Simulation summary

At the r²SCAN level, Al₅GaP₄As₂ (P3m1) shows a lattice constant a of 3.919 Å and a c lattice constant of 19.19 Å.
At the r²SCAN level, YCa₄Se₅ (I4/m) shows a lattice constant a of 9.303 Å, a c lattice constant of 5.877 Å, a ρ of 4.205 g/cm^3, a mean NN distance of 2.919 Å and a minimum atomic pair distance r_min of 2.900 Å.
At the r²SCAN level, Sn substituting for Sb (site 1 of 3) in In3Al2As2Sb3 (R3m) (11.1% Sn) shows a lattice constant a of 4.369 Å, a c lattice constant of 54.45 Å, an average of the 4 shortest interatomic distances from the doping site of 2.741 Å and a lattice volume change on a per-atom basis of -0.411 %.
At the rVV10 level, VMo2NbSe8 (P-6m2) shows a lattice constant a of 3.408 Å and a c lattice constant of 25.72 Å.
At the HSE06 level, a tin-for-bismuth substitution in Cs₄Au₂AsBi (Amm2) (1 in 4) shows a lattice constant a of 7.215 Å, a unit cell dimension b of 11.53 Å, a c lattice constant of 7.984 Å, an average of the 2 shortest interatomic distances from the doping site of 2.683 Å and a lattice volume change on a per-atom basis of -0.073 %.
At the HSE06 level, Se substituting for At (site 2 of 3) in K4NaAt5 (R-3m) (1 in 15) shows a lattice constant a of 5.017 Å, a c lattice constant of 62.75 Å, an average of the 6 shortest interatomic distances from the doping site of 3.502 Å and a lattice volume change on a per-atom basis of -1.381 %.
At the r²SCAN level, a platinum-for-nickel substitution in NiCoHfSi₃ (R3m) (1 in 4) shows a lattice constant a of 3.892 Å, a c lattice constant of 19.89 Å, an average of the 7 shortest interatomic distances from the doping site of 2.585 Å and a lattice volume change on a per-atom basis of 0.503 %.
At the r²SCAN level, a tantalum-for-zinc substitution in wurtzite ZnSe (P6₃mc) (1 in 24) shows a lattice constant a of 4.019 Å, a c lattice constant of 6.584 Å, an average of the 4 shortest interatomic distances from the doping site of 2.551 Å and a lattice volume change on a per-atom basis of 1.182 %.
According to r²SCAN, a niobium-for-vanadium substitution in V₂Mg₃O₈ (Cmce) (1 in 4) has a lattice constant a of 6.057 Å, a unit cell dimension b of 11.56 Å, a c lattice constant of 8.359 Å, an average of the 4 shortest interatomic distances from the doping site of 1.855 Å and a lattice volume change on a per-atom basis of 2.331 %.
At the r²SCAN level, hexagonal WSi₂ (P6₂22) shows a lattice constant a of 4.581 Å and a c lattice constant of 6.612 Å. When WSi2 (P6222) is measured, a = 4.614, c = 6.414 Å (hexagonal).
According to r²SCAN, a tin-for-indium substitution in antiperovskite InTi₃N (1 in 8) (remark: doubtful: the cells may be in different spin or electronic states, so their differences needn't come from the stated change) has a lattice constant a of 4.191 Å, an average of the 12 shortest interatomic distances from the doping site of 2.926 Å and a lattice volume change on a per-atom basis of 0.705 %.
At the r²SCAN level, a tin-for-antimony substitution in AlInPSb (Cc) (1 in 8) shows a lattice constant a of 8.535 Å, a unit cell dimension b of 8.566 Å, a c lattice constant of 7.255 Å, an average of the 4 shortest interatomic distances from the doping site of 2.731 Å and a lattice volume change on a per-atom basis of 0.210 %.